First-principles data

r²SCAN+rVV10 gives acetic acid adsorbed on AlN(10-10), with one OH on each top Al and one H on each top N (coverage 1.08 per nm², intact) (remark: the surface is metastable, as it has a lower form) a minimum H···O distance of the O–H···O hydrogen bonds donated by the adsorbate of 1.59 angstrom, a largest adsorption-induced change in O-H bond length of 0.050 angstrom, a largest adsorption-induced change in C-O bond length of -0.043 angstrom and a largest adsorption-induced change in C-H bond length of 0.008 angstrom.